Ga₂Al₂SbP₃ (space group P3m1) | DFT (PBEsol) | density: 3.803 g/cm³ | average distance from each atom to its closest neighbor: 2.400 Å | a-axis lattice constant: 3.958 Å | unit-cell parameter c: 13.13 Å | mean P–neighbor distance (4 nearest neighbors): 2.396 Å | mean Sb–neighbor distance (4 nearest neighbors): 2.577 Å
Pb₂MoWO₈ (space group I4̄) | DFT (PBE) | average volume per atom: 16 Å^3/atom
GaBAl2As2Sb2 (space group Cm) | rVV10 (remark: doubtful: it includes the strain energy of another functional's geometry) | formation energy: 0.0 eV per atom
ZrTiO4 (space group P2/c), (001) surface, 10.3 Å film | DFT (PBE) | conduction band minimum below the vacuum level: 3.8 eV
NaBi, (110) film, about 12 Å thick ({100} on the underlying cubic axes), with Ag for the outermost Na | PW91 (remark: doubtful) | electronic DOS in a window of about ±0.2 eV centered on the Fermi energy: 0.489 states/eV per atom
(112̄0)-oriented TaWCO surface (space group P3m1), 7.6 Å film | DFT (PBE) | average distance from each atom to its closest neighbor: 2.007 Å | slab thickness d between the centres of the outermost atoms: 6.642 Å | minimum distance between any two atoms: 1.916 Å
(112̄0)-oriented Al₂AsSb surface (space group R3m), 4.2 Å film | DFT (PBEsol) | calculated direct band gap: 1.764 eV
(112̄0)-oriented Co₂NiSi₆ surface (space group P3̄m1), 7.5 Å film | PET-MAD-S 1.6 (machine-learned potential) | E_surf: 1.7 J m-2
Ge₅Si₃ (space group P1), neutral missing Ge atom (V_{Ge}) (site 10 of 10), 32-atom cell, Si-rich | SevenNet-l3i5 (machine-learned potential) | defect formation energy: 1.7 eV
(101̄1)-oriented Li₃Bi surface (space group P6₃/mmc), 11.2 Å film | DFT (PBEsol) | calculated bandgap: 0.6 eV [measured: bulk Li3Bi (Fm-3m): band gap = 0.7 eV (thermal gap)]
YSc2N3 (space group I4/mmm), (110) surface, 9.3 Å film | hybrid DFT (HSE06) | calculated direct band gap: 0.999 eV
Zr₂GeSi₃ (space group C2/m) | PET-OMat-S (machine-learned potential) | formation energy: -0.6 eV per atom